First-principles data

Q: What does r²SCAN give for BaSrZn2O2Te2 (P3m1) (at 300 K)?
A: The median phonon group velocity (heat-carrying modes, minimum-κ direction) is 1.5 km s⁻¹ and the median relaxation time τ of the heat carriers in the most thermally resistive direction is 18 ps.

Task: estimate the r²SCAN result for SrMnPtO6 (P312, No. 149) (at 600 K).
Answer: median group speed of heat-carrying modes in the direction of best heat conduction 2.0 km s⁻¹ and median τ_ph (heat carriers, highest-κ direction) 4.1 ps

Task: estimate the r²SCAN result for SrSnS3 (Pnma, No. 62) (at 300 K).
Answer: median group speed of heat-carrying modes in the direction of best heat conduction 1.8 km s⁻¹ and median τ_ph (heat carriers, highest-κ direction) 5.8 ps

Task: estimate the r²SCAN result for BaYCuS3 (Cmcm) (at 300 K).
Answer: median group speed of heat-carrying modes in the direction of best heat conduction 1.9 km s⁻¹ and median τ_ph (heat carriers, highest-κ direction) 8.1 ps

Task: estimate the r²SCAN result for SrAg(SO4)2 (P-1) (at 300 K).
Answer: median group speed of heat-carrying modes in the direction of best heat conduction 1.9 km s⁻¹ and median τ_ph (heat carriers, highest-κ direction) 2.1 ps

Q: What does r²SCAN+rVV10 give for Ga2AlTe3 (C2/m) (at 600 K)?
A: The median phonon group velocity (heat-carrying modes, minimum-κ direction) is 0.68 km s⁻¹ and the median relaxation time τ of the heat carriers in the most thermally resistive direction is 25 ps.

Q: What does r²SCAN+rVV10 give for NiGeSe3 (C2/m, No. 12) (at 600 K)?
A: The median group speed of heat-carrying modes in the direction of best heat conduction is 2.5 km s⁻¹ and the median τ_ph (heat carriers, highest-κ direction) is 5.2 ps.

Task: estimate the r²SCAN result for NaCrSe2 (R-3m) (at 600 K).
Answer: median group speed of heat-carrying modes in the direction of best heat conduction 1.9 km s⁻¹ and median τ_ph (heat carriers, highest-κ direction) 4.1 ps

Task: estimate the r²SCAN+rVV10 result for o'-phosphorus pentoxide (Pnma, No. 62) (at 600 K).
Answer: median phonon group velocity (heat-carrying modes, minimum-κ direction) 2.5 km s⁻¹ and median relaxation time τ of the heat carriers in the most thermally resistive direction 4.6 ps

Task: estimate the r²SCAN+rVV10 result for SrAl2Se4 (Cccm, No. 66) (at 600 K).
Answer: median group speed of heat-carrying modes in the direction of best heat conduction 1.6 km s⁻¹ and median τ_ph (heat carriers, highest-κ direction) 4.0 ps

Task: estimate the r²SCAN result for NaMnAs (P4/nmm, No. 129) (at 300 K).
Answer: median group speed of heat-carrying modes in the direction of best heat conduction 1.7 km s⁻¹ and median τ_ph (heat carriers, highest-κ direction) 8.0 ps

Q: What does r²SCAN+rVV10 give for Mg2In2Te5 (P-3m1, No. 164) (at 300 K)?
A: The median group speed of heat-carrying modes in the direction of best heat conduction is 1.3 km s⁻¹ and the median τ_ph (heat carriers, highest-κ direction) is 11 ps.